[r2SCAN] orthorhombic F₃Y: electron band mass = 3.20 m_e
[HSE06] zirconium vanadium fluoride ZrV₂F₈ [C2/m]: max. abs. magnetic moment per V atom (within atomic spheres) = 2.27 μ_B
[HSE06] La₂MnO₂Se₂ [P4̄m2]: calculated min. direct gap = 3.32 eV
[r2SCAN] samarium copper germanide Sm₃Cu₄Ge₄ [Immm]: Drude plasma energy ħΩ_p = 3.13 eV, √⟨v_F²⟩ = 5.91 ×10⁵ m/s, ρ_0λ product = 31.2 ×10⁻¹⁶ Ω m², min. plasma freq. = 2.49 eV, max. plasma freq. = 3.81 eV, resistivity × MFP along the best axis = 22.1 ×10⁻¹⁶ Ω m²
[r²SCAN shifted to the HSE06 gap] rubidium magnesium hydride Rb₂MgH₄ [Pnma]: energy at which direct absorption first reaches 1 per micrometre = 5.15 eV, calculated optical absorption onset relative to E_g = 0.18 eV, energy at which direct absorption first reaches 10 per micrometre = 5.39 eV, 589 nm absorption coefficient due to k-conserving transitions = 0.00 per μm, photovoltaic efficiency limit of a 0.5 μm film from direct optical transitions = 0.0 %
[HSE06] barium beryllium titanium oxide BaBeTiO₄ [Cm]: calculated min. direct gap = 5.93 eV, calculated band gap in the presence of spin-orbit coupling = 5.84 eV
[r²SCAN+U+rVV10] Sr2PbMnBr8 [P2/m]: electron effective mass m_n* (density of states) = 2.5 m_e, conduction band effective density of states N_c at room temperature = 1e+20 cm^-3, spacing of the two lowest conduction bands in the spin channel of the CBM = 0.27 eV, hole effective mass = 1.2 m_e, hole DOS effective mass = 1.3 m_e, valence band effective density of states N_v at room temperature = 3.5e+19 cm^-3
[r²SCAN+rVV10] cesium potassium tin chloride CsK₂Sn₂Cl₇ [Imm2]: average partial charge on cesium by Bader partitioning = 0.91 e, average partial charge on potassium by Bader partitioning = 0.84 e, average partial charge on tin by Bader partitioning = 1.30 e, average partial charge on chlorine by Bader partitioning = -0.74 e
[r2SCAN] MgAg₂Cd intermetallic [Fm3̄m]: ΔH_f = -0.2 eV atom⁻¹
[r2SCAN] LaAgOS [P4bm]: ΔH_f = -2.2 eV atom⁻¹
[HSE06] cesium copper gold arsenide Cs₄CuAuAs₂ [C2/m]: calculated VBM–CBM gap = 1.5 eV
[r2SCAN] CuAuS4 [P2/c]: E(VB) − E(VB−1) = 0.00 eV
[HSE06] EuGe₂O₇Sc [C2]: calculated min. direct gap = 3.54 eV
[r2SCAN] Sc2HfZn6 [P6/mmm]: d_NN(Zn–Zn) = 2.48 Å, minimum Hf–Zn interatomic distance = 2.94 Å, minimum Sc–Zn interatomic distance = 2.94 Å
[r2SCAN] In₃Ga₃Sn intermetallic [P6₃/m]: free-carrier plasma energy without interband screening = 8.17 eV, minimum Drude plasma frequency over polarization directions = 7.65 eV, lowest plasmon frequency = 12.22 eV, plasmonic figure of merit −ε′/ε″ at 633 nm = 2.9, fraction of incident sunlight absorbed by an opaque specimen = 9 %, T_lum (film thickness 10 nm) = 12 %
[r2SCAN] barium gallium hydride BaGaH₅ [P2₁]: Ba 5p orbital occupancy per atom = 6.0, VBM-referenced center of mass of the occupied Ba 5p partial DOS = -11.61 eV, Ga 4s orbital occupancy per atom = 0.9, VBM-referenced center of mass of the occupied Ga 4s partial DOS = -6.46 eV, Ga 4p orbital occupancy per atom = 2.1, VBM-referenced center of mass of the occupied Ga 4p partial DOS = -2.11 eV
[r2SCAN] Er2Ge2O7 [P41212]: ΔH_f = -2.9 eV atom⁻¹
[r2SCAN] manganese silicide Mn₅Si [P4/mmm]: minimum Mn–Si interatomic distance = 2.47 Å, d_NN(Mn–Mn) = 2.67 Å
[r²SCAN + spin-orbit coupling] copper hafnium telluride Cu₂HfTe₃ [P2₁/m]: r2SCAN gap with SOC = 0.09 eV
[r2SCAN] K2CaPu3O12 [C2/m]: hull distance = 36 meV atom⁻¹, cohesive energy (E_coh) = 5.22 eV atom⁻¹, mass density = 6.02 g cm⁻³, formation energy E_f calculated with spin–orbit coupling (SOC) = -2.657 eV atom⁻¹
[r2SCAN] Mn₂Co₃Al intermetallic [Cmmm]: elastic stiffness constant C11 = 385 GPa, elastic stiffness constant C12 = 53.1 GPa, elastic stiffness constant C13 = 147 GPa, elastic stiffness constant C22 = 387 GPa, elastic stiffness constant C23 = 144 GPa, elastic stiffness constant C33 = 308 GPa
[r²SCAN+rVV10 shifted to the HSE06 gap] beta-BiKS₂: static index of refraction (electronic only) = 2.73, high-frequency dielectric constant ε_∞ = 7.45, n at 589 nm = 3.03, optical birefringence (λ → ∞) = 0.250, Δn(589 nm) = 0.367, energy at which direct absorption first reaches 1 per micrometre = 2.70 eV
[r²SCAN+rVV10 shifted to the HSE06 gap] gold tin fluoride AuSnF₆ [P1̄]: static index of refraction (electronic only) = 1.62, high-frequency dielectric constant ε_∞ = 2.61, n at 589 nm = 1.65, optical birefringence (λ → ∞) = 0.101, Δn(589 nm) = 0.123, V-number = 23
[r2SCAN] Ni5InSi [P4/mmm]: volume-normalised absorption cross-section of a small spherical particle in water over 400–700 nm = 21 μm²/μm³, volume-normalised absorption cross-section of a small spherical particle in water over 700–1350 nm = 3.8 μm²/μm³